Formula; System; Functional; Remark; Energy relative to AbA BaaB stacking [meV per unit cell]
bilayer of GaSe-type Ga2SSe (S-Ga-Ga-Se from the bottom) on H-MoTe2 midway between AbA BaaB and AbA CbbC stacking; sites labeled bottom to top, uppercase for anions and lowercase for cations, strained to the same lattice parameter; HSE06-D3(BJ) on r2SCAN+rVV10 geometries; "not checked against measurements; sensitive to the layer spacing, which this method didn't relax"; 28.92